We ran HSEsol on CaNiRhSi2 in No. 119 (remark: without LO-TO splitting) and found that its top zone-centre optical mode is 409 cm^-1.
When As5B2Ga2In in No. 160 is calculated with GGA-PBEsol (remark: without LO-TO splitting), the top zone-centre optical mode is 622 cm^-1.
When Sb2Se5Si2Te in No. 1 (3 GPa) is calculated with rVV10 (remark: without LO-TO splitting), the top zone-centre optical mode is 512 cm^-1.
When Ag2AlInS2Se2 in No. 1 is calculated with MACE-MPA-0 (machine-learned potential) (remark: without LO-TO splitting), the top zone-centre optical mode is 394 cm^-1.
When Si2SrYZn2 in No. 164 is calculated with MACE-MPA-0 (machine-learned potential) (remark: without LO-TO splitting), the top zone-centre optical mode is 296 cm^-1.
We ran PET-OMat-S (machine-learned potential) on Hf2PtW3 in No. 166 (remark: without LO-TO splitting) and found that its top zone-centre optical mode is 249 cm^-1.
When ScAg2Al3 in P6/mmm is calculated with PET-OMat-S (machine-learned potential) (remark: without LO-TO splitting), the top zone-centre optical mode is 436 cm^-1.
When As3In5P2 in No. 8 is calculated with HSE (remark: without LO-TO splitting), the top zone-centre optical mode is 324 cm^-1.
We ran PET-OMAD-S (machine-learned potential) on Al2SiZr in No. 139 (remark: without LO-TO splitting) and found that its top zone-centre optical mode is 332 cm^-1.
We ran PET-OMat-S (machine-learned potential) on TiV4W in F-43m (remark: without LO-TO splitting) and found that its top zone-centre optical mode is 375 cm^-1.
When Hg3SSe2 in No. 119 (using the Cd3SSe2 cell parameters) is calculated with PET-OMat-S (machine-learned potential) (remark: without LO-TO splitting), the top zone-centre optical mode is 222 cm^-1.
We ran r²SCAN on Cd5S3Te2 in No. 160 (remark: without LO-TO splitting) and found that its top zone-centre optical mode is 286 cm^-1.
We ran Stillinger-Weber (force field) on HgZn3Se4 in P-43m (remark: without LO-TO splitting) and found that its top zone-centre optical mode is 325 cm^-1.
When MgBe2Zn2Se5 in R3m is calculated with GGA-PBEsol (remark: without LO-TO splitting), the top zone-centre optical mode is 542 cm^-1.
We ran HSE06+D3(BJ) on WMo3S8 in P-6m2 (+3.38% shear strain between [1-100] and [0001]) (remark: without LO-TO splitting) and found that its top zone-centre optical mode is 506 cm^-1.
We ran GGA-PBEsol on HgSeTe4Zn4 in No. 8 (biaxial ε∥ = +1.5%, (001) plane) (remark: without LO-TO splitting) and found that its top zone-centre optical mode is 204 cm^-1.
We ran MACE-MPA-0 (machine-learned potential) on Ti2Nb2Ru in R-3m (remark: without LO-TO splitting) and found that its top zone-centre optical mode is 245 cm^-1.
We ran GGA-PBEsol on Cd2SSe2Zn in No. 44 (remark: without LO-TO splitting) and found that its top zone-centre optical mode is 272 cm^-1.
We ran PET-OMAD-S+D3(BJ) (machine-learned potential) on GeHfO4 in No. 65 (remark: without LO-TO splitting) and found that its top zone-centre optical mode is 806 cm^-1.
When Ta4W in R-3m is calculated with r²SCAN (remark: without LO-TO splitting), the top zone-centre optical mode is 175 cm^-1.
We ran GGA-PBEsol on MgCdSe2 in Pmc21 (remark: without LO-TO splitting) and found that its top zone-centre optical mode is 282 cm^-1.
We ran PET-OMAD-S (machine-learned potential) on CaSi2Zn2 in No. 194 (remark: without LO-TO splitting) and found that its top zone-centre optical mode is 305 cm^-1.
We ran r²SCAN on Sn3Ge8Pb in P3m1 (remark: without LO-TO splitting) and found that its top zone-centre optical mode is 262 cm^-1.
We ran r²SCAN on BiCl6CsCu2 in No. 148 (0.5 GPa) (remark: without LO-TO splitting) and found that its top zone-centre optical mode is 274 cm^-1.